compound  space group  system  method  remark  surface formation energy [J/m^2]
ZnCa4O5  R-3m, #166  (10-17) slab  r2SCAN  -  0.84
L10 CoNi  P4/mmm  (001) surface  r2SCAN  -  2.66
potassium gallium hydride (KGaH4)  Pnma, #62  (210) slab  r2SCAN  -  0.13
Ga4Ti5  P6_3/mcm, #193  (0001) slab  r2SCAN  -  1.83
Li2B2S5  Cmcm, #63  (101) slab  r2SCAN+rVV10  -  0.29
HgAg2TeBr2  Cmc2_1, #36  (110) slab  r2SCAN  -  0.12
Au2BrCl3  P-1  (01-1) surface  r2SCAN+rVV10  -  0.25
Ga3Ta5  I4/mcm, #140  (102) slab  r2SCAN  -  2.54
Zn2PdGd  Cmcm, #63  (010) slab  r2SCAN  -  1.08
Al2GaAs3  Cc, #9  (010) slab  r2SCAN  -  0.78
cesium tellurate (Cs2TeO4)  Pnma, #62  (100) slab  r2SCAN  -  0.24
rubidium tetrathiotungstate (Rb2WS4)  Pnma, #62  (102) slab  r2SCAN+rVV10  -  0.26
CuLa3SiS7  P6_3, #173  (30-31) slab  r2SCAN  perhaps lowered by a distortion  0.75
Al4Ag4Sc3  Immm, #71  (001) slab  r2SCAN  -  1.35
C2ONSF  Pca2_1, #29  (001) slab  r2SCAN+D4  -  0.08
cubic BaSnO3  Pm-3m  (110) surface  r2SCAN  -  1.44
TiCrLaCaO6  Pc, #7  (10-1) slab  r2SCAN+U  -  1.51
diphosphorus tetrabromide (P2Br4)  P-1, #2  (101) slab  r2SCAN+D4  -  0.09
wurtzite-derived orthorhombic zinc tin nitride  Pna2_1, #33  (210) slab  r2SCAN+rVV10  -  1.89
CoFe4Th  P-6m2, #187  (30-31) slab  r2SCAN  -  2.04
HfNb2Mo  F-43m  (210) surface  r2SCAN  -  2.31
Pt3Te2  R32, #155  (11-20) slab  r2SCAN+rVV10  -  1.04
6H-WCr2Ba3O9  P6_3/mmc, #194  (11-20) slab  r2SCAN  -  1.18
Ti3NbAl2  P-3m1  (10-11) surface  PBEsol  -  2.37